First-principles data

compound  space group  functional  result
KCaTbBr6 (potassium calcium terbium bromide)  P-31c, No. 163  r2SCAN+rVV10  quadrupole coupling size (Ca) 0.168 MHz; highest NQR line (Ca) 0.036 MHz; field gradient Vzz (Br) -7.69 ×10²¹ V/m²; field gradient's asymmetry (Br) 0.66; quadrupole coupling size (Br) 57.4 MHz; highest NQR line (Br) 30.7 MHz
SrEuH2I2  P4mm, No. 99  r2SCAN+rVV10  quadrupole coupling size (Eu) 187 MHz; highest NQR line (Eu) 56.2 MHz; field gradient Vzz (H) -0.053 ×10²¹ V/m²; field gradient's asymmetry (H) 0.55; quadrupole coupling size (H) 0.0037 MHz; highest NQR line (H) 0.0032 MHz